Calculated properties

Within ωB97X-D3(BJ), gaseous Pb(OH)2 (name: dihydroxolead) is found to have a Hirshfeld charge on Pb of 0.59 e, a lowest Hirshfeld group charge among the hydroxyl ligands of -0.30 e and a most positive Hirshfeld (stockholder) charge on a coordinated OH group of -0.28 e.